DFT results

With r²SCAN+rVV10//rev-vdW-DF2, we obtain for the Langmuir–Hinshelwood step cyclo[CCH(O)CH₂CH₂CCHCH₂CH₂](a) + O(a) → cyclo[CCH(O)CH₂CH₂CCHCH₂CH](a) + OH(a) over Rh(211) (remark: the same calculation in rev-vdW-DF2 missed its lab check; the slab's lower magnetic state isn't used) an energy barrier measured from the isolated adsorbed reactants of 1.66 eV. Calculations on the reaction CH2C(CH)O* + O* → CH2C(C)O* + OH* on Ru(10-11) with RPBE//rev-vdW-DF2 yield an energy barrier measured from the isolated adsorbed reactants of 1.42 eV. Calculations on the Langmuir–Hinshelwood step cyclo[C(CC)CCH(O)CHCHCH](a) + O(a) → cyclo[C(CC)CCH(O)CCHCH](a) + OH(a) over Mo(111) with r²SCAN+rVV10//rev-vdW-DF2 (remark: the same calculation in rev-vdW-DF2 missed its lab check) yield an energy barrier measured from the isolated adsorbed reactants of 1.82 eV. With RPBE//rev-vdW-DF2, we obtain for the reaction Ir(CH₂CHCH₂)* + H* → Ir* + CH₃CHCH₂* on Ir(211) (remark: only an estimate, as no saddle converged) an energy barrier measured from the isolated adsorbed reactants of 1.03 eV. Calculations on the reaction cod* + O* → cyclo[CH2CH2CHCHCH2CHCHCH]* + OH* on Cu(111) (cod: 1,5-cyclooctadiene) with RPBE//rev-vdW-DF2 yield an energy barrier measured from the isolated adsorbed reactants of 0.90 eV. With r²SCAN+rVV10//rev-vdW-DF2, we obtain for the reaction of adsorbed TaHBr₄ with adsorbed H to form adsorbed TaBr₄ and adsorbed H₂ on the Al-terminated (110) facet of Al₃Ta (remark: the same calculation in rev-vdW-DF2 missed its lab check) an energy barrier measured from the isolated adsorbed reactants of 1.29 eV. Calculations on the elementary step Al(CH₃)₃* + TiCl₄* → Al(CH₃)₃Cl* + TiCl₃* on Al-terminated Al₃Ti(110) with r²SCAN+rVV10//rev-vdW-DF2 (remark: the same calculation in rev-vdW-DF2 missed its lab check; further bonds break past the saddle) yield an energy barrier measured from the isolated adsorbed reactants of 1.46 eV. With RPBE//rev-vdW-DF2, we obtain for the reaction Ni(tmeda)Cl2* + SiH3* → Ni(tmeda)Cl* + SiH3Cl* on Ni-terminated δ-Ni2Si(100) (axes b < a < c) (tmeda: tetramethylethylenediamine) an energy barrier measured from the isolated adsorbed reactants of 1.35 eV.